PBEsol gives MgTaNbO6 (P42nm) (remark: without LO-TO splitting) a highest phonon wavenumber at q = 0 (without LO–TO splitting) of 865 1/cm.